{"formula": "amorphous GaZnO_x (Ga/Zn = 1/1)", "case": "O vacancy holding one H (charge -1; with two electrons trapped on metals)", "xc": "r2SCAN", "remark": "not checked against measurements; a learned potential made the glass; without the cell's charged background, about 0.2 eV higher per unit of positive charge; with the core hole its sign may differ; most sites are probably less stable than at charge +1", "initial-state O 1s binding-energy shift (averaged over the O within 4 Å of the defect, relative to the same atoms without it, mean over 6 sites) [eV]": -0.15, "initial-state O 1s binding-energy shift (averaged over the O within 4 Å of the defect, relative to the same atoms without it, lowest of 6 sites) [eV]": -0.21, "initial-state O 1s binding-energy shift (averaged over the O within 4 Å of the defect, relative to the same atoms without it, highest of 6 sites) [eV]": -0.01}
{"formula": "SiH3(NiPr2)/Si(100)-(2×1)-Cl (one Cl bonded to each dimer atom)", "case": "molecular adsorption, coverage 0.85 nm⁻²", "xc": "ωB97M-V//r2SCAN+rVV10", "remark": "not checked against measurements", "adsorption energy (negative if bound) [eV]": -0.49}
{"formula": "amorphous InGaZnO4 of low density (5.24 g/cm³)", "case": "O atom (of a hydroxyl; neighbours Zn at 1.96 Å (which has 4 O), Zn at 2.01 Å (4 O); H at 0.967 Å; 0.97 Å from the defect) at interstitial H (charge -1; as a hydroxyl; nearest metals Zn at 2.4 Å, Zn at 2.4 Å, Ga at 2.7 Å, In at 3.0 Å and Zn at 3.4 Å)", "xc": "r2SCAN ΔSCF", "remark": "a learned potential made the glass; metals trap two of the electrons, and in HSE06 such forms are almost never as stable as charge +1; includes a lasting rearrangement of the glass; without the cell's charged background, about 0.2 eV higher per unit of positive charge", "core-level O 1s binding-energy shift (relative to its element's mean in the defect-free film) [eV]": 0.67}
{"formula": "the reaction SiHI* → SiH* + I* on Si-terminated C54-TiSi2(111)", "xc": "RPBE//rev-vdW-DF2", "activation barrier from the adsorbed reactant [eV]": 0.45}